[DFT-r2SCAN] TiNi2Zr (Fm-3m): lowest optical phonon at the zone centre (negative if imaginary) = -35.88 cm⁻¹